| crystal | symmetry | case | functional | PBEsol total energy minus that of the lower structure in the attempt's report [meV atom⁻¹] |
|---|---|---|---|---|
| Co3O4 (cobalt(II,III) oxide) | Cmmm, orthorhombic | compare: structure | PBEsol against the same structure | 40 |
| c-Zr3N4 | I-43d | compare: structure | PBEsol against the same structure | 3 |
| ZrPd2Zn | Fm-3m, cubic | compare: structure | PBEsol against the same structure | 44 |
| Li2BeH4 (lithium tetrahydroberyllate) | R-3, rhombohedral | compare: structure | PBEsol against the same structure | 52 |
| Sc3Pt2 | R-3 | compare: structure | PBEsol against the same structure | 27 |
| rutile NbO2 | P42/mnm | compare: structure | PBEsol against the same structure | 31 |
| LaZnSn | P-6m2, hexagonal | compare: structure | PBEsol against the same structure | 33 |
| CsZnF3 (cesium zinc trifluoride) | Pm-3m, cubic | compare: structure | PBEsol against the same structure | 37 |
| hexagonal cesium nickel fluoride | P63/mmc, hexagonal | compare: structure | PBEsol against the same structure | 2 |
| α-NaFeO2-type SrHfN2 | R-3m, rhombohedral | compare: structure | PBEsol against the same structure | -14 |
| Gd(OH)3 (gadolinium hydroxide) | P21, monoclinic | compare: structure | PBEsol against the same structure | 26 |
| K2ZnF4 (potassium tetrafluorozincate) | Fd-3m, cubic | compare: structure | PBEsol against the same structure | 92 |